1. Fe<sub>3</sub>Sn [P6<sub>3</sub>/mmc, no. 194], (0001) surface, 6.4 Å film: DFT (PBEsol) (remark: doubtful) average DOS within approximately ±0.2 eV of the Fermi level 0.624 states/eV per atom, spin polarization near the Fermi level -17.10 %
2. Ti<sub>2</sub>NbCN<sub>2</sub> [Imm2, no. 44], (010) surface, 4.3 Å film: r2SCAN meta-GGA (remark: doubtful) average DOS within approximately ±0.2 eV of the Fermi level 0.436 states/eV per atom
3. YNbPd, (110)-oriented film, about 9 Å thick: DFT (PBEsol) average DOS within approximately ±0.2 eV of the Fermi level 1.074 states/eV per atom
4. GeC<sub>3</sub> [Imm2, no. 44], (100) surface, 7.1 Å film: DFT (PBEsol) average DOS within approximately ±0.2 eV of the Fermi level 0.127 states/eV per atom